DFT results

r2SCAN gives rhombohedral ordered MgSe0.6Te0.4 [R3m] a directional harmonic mean hole mass ⟨1/mh*⟩⁻¹ of 0.570 m_e.
PBEsol gives monoclinic Sc2H2O2SeS [Pm] (remark: doubtful) a directional harmonic mean hole mass ⟨1/mh*⟩⁻¹ of 0.665 m_e.